CH3 adsorbed on Si-terminated tetragonal WSi2(112) precovered with 4.8 CH3 per nm², 1.24 nm² cell by rev-vdW-DF2 => shortest C-Si distance (adsorbate C, surface Si) 1.93 Å, internal C-H bond length of the adsorbate 1.10 Å
non-crystalline HfO2 bearing 6.7 surface OH groups per nm², reaction O-H* + AlMe2Cl → O-AlMeCl* + CH4 (first ligand exchange), 1.19 nm² cell by HSE06-D3(BJ)//r²SCAN+rVV10 (remark: not checked against measurements; one patch of a glass that a learned potential made; other bonds change too) => E(separated products) − E(separated reactants) -3.34 eV, pre-desorption reaction energy E_rxn (vs. separated reactants) -3.61 eV, E_des of the gas-phase product 0.27 eV
bare tetragonal SrTiO3(001), SrO-ended, ordered monolayer of the amine C4H11N (R-NH2 → RNH2*, R = butyl), 3.3 molecules per nm², 1 per cell by rev-vdW-DF2 (remark: this kind of calculation missed its lab check) => film thickness from the topmost atom of the uncoated substrate to the topmost atom of the monolayer, ignoring hydrogen 3.7 Å
near-interface Ga dangling bond backed by three N, SiO2 on the polar faces of GaN, 0.7 Å into the GaN from interface 1, the Ga face, (0001), of GaN against SiO2, total charge 0, reaction: Ga• + HCl → Ga-Cl + H by LC-ωPBE (remark: one path at one site in one model; the released atom ends up bonded, not free; an end point may not be fully relaxed; the path dips below its start; not checked against measurements) => EFS − EIS 0.49 eV